First-principles data

rocksalt BaO (100) surface, BaO termination above BaO, from the bulk band edges by DFT (r2SCAN) -> valence band maximum below the vacuum level 3.11 eV; vs expt.: BaO (Fm-3m): ionisation energy 5 eV (photoemission threshold)
Ca5Pt4Au intermetallic (space group P4/mmm), (001) surface, a half layer of Au termination above Ca by DFT (r2SCAN) -> outward displacement of the outermost Au atoms relative to the slab centre -0.16 Å